DFT results

Crystal; Symmetry; Case; Theory; Remark; Isotropic ⁵⁵Mn hyperfine coupling a [MHz]; Axial ⁵⁵Mn hyperfine coupling b (A∥ = a + 2b) [MHz]
gallium nitride (GaN); -; (Be_i + Mn_Ga) complex, charge +2, spin 2, about Cs symmetry, nucleus: Mn with 4 N at 1.93 to 2.21 Å, part of the defect and with the most spin; HSE06; "transition-metal guests' couplings missed their lab check; the orbital term is left out, and may be large"; -81.3; -22.1
HfZrO4; Pc; Mn on Hf's site, polar orthorhombic phase, Hf and Zr in alternate (001) planes, charge -1, spin 2, about C1 symmetry, nucleus: Mn with 6 O at 1.93 to 2.44 Å, part of the defect and with the most spin; r2SCAN on HSE06 geometries; "transition-metal guests' couplings missed their lab check; the orbital term is left out, and may be large"; -85.2; 28.5